Computed values

crystal & functional & ΔE = E(FM) − E(lowest order, noncollinear included) [meV per magnetic atom] \\
\hline
rhombohedral CuFeO2 & r²SCAN+U+rVV10 & 11 \\